Calculated properties

When InGa2Al3N6 (P31m) is calculated with r2SCAN, the energy of formation is -1.01 eV per atom.
When Nb2CN (Imm2) is calculated with PET-OMAD-S (machine-learned potential), the energy of formation is -0.92 eV per atom.
We ran PET-MAD-S 1.6 (machine-learned potential) on A15 V3Ir and found that its energy of formation is -0.55 eV per atom.
When SnHf2Ge3 (I-4m2) is calculated with r2SCAN (remark: doubtful: it includes the strain energy of another functional's geometry), the energy of formation is 0.24 eV per atom.
We ran PBE on Si3GeO8 (C2) and found that its energy of formation is -2.50 eV per atom.
We ran SCAN on RuFe2Ni (P4/mmm) (remark: doubtful: it includes the strain energy of another functional's geometry) and found that its energy of formation is 0.10 eV per atom.
We ran LDA on zinc-blende chromium(II) selenide (remark: doubtful: it includes the strain energy of another functional's geometry) and found that its energy of formation is 0.05 eV per atom.
When cadmium metasilicate (C2/m) is calculated with SevenNet-l3i5 (machine-learned potential), the energy of formation is -1.87 eV per atom. Measurements on CdSiO3 (monoclinic, P21/c) find a formation enthalpy of -1189 kJ/mol (298 K).